| compound | space group | functional | result |
|---|---|---|---|
| Am1 Fe2 O6 Sr1 | No. 31 | r²SCAN+U | 2p orbital population per O atom (occupied states) 5.0; occupied O 2p band centre relative to the VBM -2.64 eV |
| Ga1 I3 In2 | No. 71 | r²SCAN+rVV10 shifted to the HSE06 gap | n (E ∥ a, λ = 589 nm) 3.24; index of refraction along b at a wavelength of 589 nm 3.23; index of refraction for c-polarized light (589 nm) 3.29 |